DFT results

## hexagonal HfMoPb2S4 [P-6m2], V_Hf (q = 0), 32-atom cell, from the pure elements
PET-MAD-S 1.6 (machine-learned potential) results
ΔEf: 4.1 eV

## trigonal Co3GeSi2Ti3 [P31m], Ge_Si (q = 0), 27-atom cell, from the pure elements
rSCAN results
remark: doubtful: it includes the strain energy of another functional's geometry
ΔEf: 0.5 eV

## orthorhombic HfN2Zr [Pmmn]
PBEsol results
bulk elastic modulus: 273 GPa

## WMoS2Se2 [Pm], sheet, 1 layer
PBE+rVV10L results
E_vac − E_VBM: 5.5 eV

## LaPtIn [P-62m]
r2SCAN results
density of electronic states g(E) within roughly 0.4 eV on either side of the Fermi level: 0.645 states/eV per atom

## MnP-type nickel monosilicide (001), 5.6 Å film
PET-OMat-S (machine-learned potential) results
specific surface energy: 1.8 J m⁻²

## monoclinic barium disulfide (BaS2) [C2/c], (010) surface plane, 9.6 Å film
rVV10 results
electron affinity (EA): 2.8 eV

## TiAl3 [C2/m], Sc substituting for Ti, 1 in 6
PBEsol results
density of electronic states g(E) within roughly 0.4 eV on either side of the Fermi level: 0.597 states/eV per atom